1. hexagonal Yb$_{3}$Si$_{5}$(10$\bar{1}$0)/cubic KBr(100): r²SCAN+rVV10 shortest distance across 2.96 Å, interface dipole 1.57 eV
2. MnV$_{3}$N$_{4}$ (space group Pm$\bar{3}$m): r2SCAN meta-GGA energy of formation -1.05 eV/atom
3. Sc$_{3}$P (space group Pnma), (0 0 1) face: r2SCAN meta-GGA work function 3.39 eV
4. cubic GaAs(110)/orthorhombic PdSe$_{2}$(001) heterojunction: r²SCAN+rVV10 with HSE06 band edges valence offset (film less substrate) 0.118 eV
5. hexagonal GaN(11$\bar{2}$0)/tetragonal HfO$_{2}$(100): r²SCAN+rVV10 work of separation 1.38 J/m², shortest distance across 1.90 Å, interface dipole 1.25 eV
6. SiO$_{2}$ (space group Pn$\bar{3}$m): r2SCAN meta-GGA net moment 0.00 μB/atom
7. P63mc GaN(10-10) on Fm-3m MgS(100): r²SCAN+rVV10 with HSE06 band edges valence offset (film less substrate) -0.0988 eV, conduction offset (film less substrate) -0.734 eV
8. cubic ZnGa$_{2}$O$_{4}$(110)/SiC(110) [F$\bar{4}$3m] heterojunction: r²SCAN+rVV10 with HSE06 band edges valence offset (film less substrate) -1.67 eV, conduction offset (film less substrate) 0.529 eV
9. cubic CdTe(110)/rhombohedral RbHoSe$_{2}$(10$\bar{1}$4): r²SCAN+rVV10 work of separation 0.389 J/m², shortest distance across 2.70 Å, interface dipole 0.817 eV
10. WTe3O12 (space group R-3): DD-RSH-CAM with spin-orbit coupling calculated band gap 4.44 eV
11. rock-salt KI(100)/tetragonal KAgO(211): r²SCAN+rVV10 work of separation 0.193 J/m², shortest distance across 2.53 Å, interface dipole 0.786 eV
12. Ge/Si$_{1-x}$Ge$_{x}$ (x = 0.625) heterostructure (substrate: Si(001)): HSE06+SOC electron barrier from the first layer into the second -0.169 eV, hole barrier from the first layer into the second 0.406 eV, calculated first layer's gap 0.455 eV, calculated second layer's gap 0.693 eV
13. TaC/Ga$_{2}$AsSb(001): r2SCAN meta-GGA interface energy 1.36 J/m²
14. AlP/Al$_{x}$Ga$_{1-x}$As (x = 0.1875) heterostructure (substrate: GaAs(001)): HSE06+SOC electron barrier from the first layer into the second 0.465 eV, hole barrier from the first layer into the second -0.817 eV, calculated first layer's gap 1.89 eV, calculated second layer's gap 1.53 eV
15. hexagonal BeO(10$\bar{1}$0)/orthorhombic YAlO$_{3}$(110), coincidence cell 2: r²SCAN+rVV10 work of separation 1.78 J/m², shortest distance across 1.60 Å, interface dipole 1.60 eV
16. CsCl-type HoHg(111)/hexagonal BN(0001): r²SCAN+rVV10 shortest distance across 2.77 Å, interface dipole 1.08 eV
17. Fm-3m Ag(110) on F-43m BeTe(110): r²SCAN+rVV10 shortest distance across 2.45 Å, interface dipole -0.230 eV
18. Hf$_{3}$Si$_{2}$/In$_{2}$AsP(110): r²SCAN with HSE06 band edges (remark: this method failed a lab check: a barrier's change between two contacts on one III–V crystal; this method failed a lab check: a barrier's change between two nitrides or other such compounds on Si or Ge) electron barrier -0.00266 eV, hole barrier 0.753 eV
19. cubic SrF$_{2}$(110)/hexagonal AgCoO$_{2}$(10$\bar{1}$0): r²SCAN+rVV10 work of separation 0.621 J/m², shortest distance across 2.48 Å, interface dipole -0.748 eV
20. Fd-3m Ge(110) on F-43m SiGe(110): r²SCAN+rVV10 work of separation 2.97 J/m², shortest distance across 2.39 Å, interface dipole 0.0340 eV
21. trigonal MgBr$_{2}$(0001)/rhombohedral NaNO$_{3}$(0001): r²SCAN+rVV10 work of separation 0.124 J/m², shortest distance across 3.22 Å, interface dipole 0.137 eV
22. cubic TaC(100)/rhombohedral CaCN$_{2}$(01$\bar{1}$2): r²SCAN+rVV10 (remark: this method failed a lab check: work of separation) work of separation 0.800 J/m²
23. β-Al0.5Ga1.5O3/β-AlIn0.25Ga0.75O3 on β-Ga2O3(−201): a dielectric-dependent hybrid+SOC (remark: this method failed a lab check: barrier for holes) hole barrier from the first layer into the second 0.0242 eV
24. cubic AlAs(111)B/α-GaGeTe(0001) heterojunction, coincidence cell 2: r²SCAN+rVV10 with HSE06 band edges valence offset (film less substrate) 0.00132 eV, conduction offset (film less substrate) 1.18 eV
25. R3m InSe(0001) on R-3c Al2O3(0001): r²SCAN+rVV10 work of separation 0.371 J/m², shortest distance across 2.79 Å, interface dipole -0.294 eV
26. Ni(111)–single-layer SnO interface: r²SCAN+rVV10 with HSE06 band edges (remark: this method failed a lab check: a barrier's change between two contacts, against spectra) electron barrier 1.68 eV, hole barrier 2.31 eV
27. V(110)/B-type pentoxide-structured Ta$_{2}$O$_{5}$(111): r²SCAN+rVV10 (remark: this method failed a lab check: a work of adhesion's change between two substrates) work of separation 2.80 J/m², work of adhesion (at most twice the metal's surface energy) 2.80 J/m², contact angle 92.4 degrees
28. trigonal ZrSe$_{2}$(0001)/hexagonal MgTe(10$\bar{1}$0): r²SCAN+rVV10 work of separation 0.197 J/m², shortest distance across 2.86 Å, interface dipole -0.480 eV
29. Fm-3m CaO(100) on I4/mmm Sr4P2O(001): r²SCAN+rVV10 with HSE06 band edges valence offset (film less substrate) -2.49 eV, conduction offset (film less substrate) 0.913 eV
30. P21/m V2O5(001) on I41/amd LuVO4(100): r²SCAN+rVV10 with HSE06 band edges valence offset (film less substrate) -1.66 eV, conduction offset (film less substrate) -3.24 eV
31. P4/mmm Ba2Nb5O9(001) on Ia-3 Gd2O3(110): r²SCAN+rVV10 with HSE06 band edges (remark: this method failed a lab check: a barrier's change between two metals on one substrate; 4f levels left out) electron barrier 1.88 eV, hole barrier 3.51 eV
32. Ba11SnO12 (space group Cm), partner: Au(111): r2SCAN meta-GGA work of adhesion to Au(111) by r2SCAN 0.42 J/m², wetting ratio with Au(111) by r2SCAN 0.24, energy of the interface with Au(111) by r2SCAN 0.96 J/m²